Calculated properties

AgAuNa<sub>6</sub>O<sub>2</sub> [Fm-3m, No. 225] by BLYP+D3(BJ) → average electron effective mass 0.20 m0